Compound  System  Theory  Remark  Surface density of contacts between the film's O and the electrode's Ag [per nm²]  Smallest interatomic separation between film-side O and electrode-side Ag [Å]  Mean separation of film O and electrode Ag atoms in contact across the interface [Å]  Surface density of contacts between the film's Zr and the electrode's Ag [per nm²]  Smallest interatomic separation between film-side Zr and electrode-side Ag [Å]  Mean separation of film Zr and electrode Ag atoms in contact across the interface [Å]
ferroelectric o-phase (Pca21) Hf0.5Zr0.5O2 (001) layer between two grounded Ag (110) contacts  film of 8 cation layers, cation-ordered alloy, lattice-matched fcc Ag, sharp interfaces and one domain, cubic fluorite as the P = 0 reference, at the interface from which the polarization points into the film  r²SCAN+rVV10  not checked against measurements; the electrode is strained by up to 6.8%; an electrode reconstructed; the film reconstructed here  8.8  2.18  2.28  5.0  3.12  3.49